DFT results

| formula | space group | method | result |
|---|---|---|---|
| Sr2OClF | C2/m | r²SCAN | effective mass mn* for electrons 12° away from the a axis 0.45 m₀; electron effective mass along b 0.51 m₀; electron effective mass me* at 12° from the (001) normal 0.55 m₀ |
| Fr4RhO5 | No. 79 | r²SCAN | effective mass of electrons in the (001) plane 11 m₀ |
| C24H26N8 | P-1 | r2SCAN+rVV10 | electron effective mass me* at 14° to [1−1−1] 2.0 m₀; effective mass of electrons at an angle of 12° to the crystallographic b axis 14 m₀; electron effective mass me* at 19° to [111] 18 m₀ |
| K2MgThTe4 | P2/m | r2SCAN+rVV10 | electron effective mass along b 0.44 m₀; electron effective mass along [101] 0.64 m₀; electron effective mass me* at 6° to [10−1] 12 m₀ |
| Ti2O3F | Pnnm | r2SCAN+U | electron effective mass along a 1.2 m₀; electron effective mass along b 1.5 m₀; me* along c 1.7 m₀ |
| RbCdCl2F | No. 123 | r2SCAN+rVV10 | effective mass of electrons in the (001) plane 0.31 m₀; me* along c 0.44 m₀ |
| Mg30ZnNiO32 | No. 123 | r2SCAN+U | me* along c 10 m₀ |
| BaCu2V2O8 | No. 2 | r²SCAN | conduction-band effective mass 7° off the ac-plane normal 3.7 m₀; electron effective mass along a 7.2 m₀ |
| LaNbPt2Sn2 | No. 31 | r²SCAN | me* along c 0.57 m₀; electron effective mass along a 0.92 m₀; electron effective mass along b 5.6 m₀ |
| ZrTaN3 | Pnma | r²SCAN | me* along c 0.74 m₀; electron effective mass along b 0.88 m₀; electron effective mass along a 1.5 m₀ |
| C14H12N6O6Zn | P21/c | r2SCAN+rVV10 | electron effective mass along b 1.7 m₀; electron effective mass me* at 8° to [101] 9.6 m₀; electron effective mass me* at 19° to [10−1] 26 m₀ |
| CsTiSnCl6 | No. 5 | r2SCAN+U+rVV10 | effective mass mn* for electrons 2° away from the a axis 4.0 m₀; electron effective mass me* at 2° from the (001) normal 22 m₀ |
| KSrBeCl5 | C2/c | r2SCAN+rVV10 | electron effective mass along b 0.47 m₀; me* (⊥ bc) 0.48 m₀; me* along c 0.51 m₀ |
| NaAgCrCl6 | C2 | r2SCAN+U | electron effective mass along b 5.6 m₀ |
| orthorhombic barium bromide | - | r2SCAN+rVV10 | me* along c 0.62 m₀; electron effective mass along a 0.65 m₀; electron effective mass along b 0.71 m₀ |
| RbPb2P5O15 | Pc | r²SCAN | electron effective mass me* at 18° from the (001) normal 0.83 m₀; effective mass mn* for electrons 18° away from the a axis 1.1 m₀; electron effective mass along b 2.5 m₀ |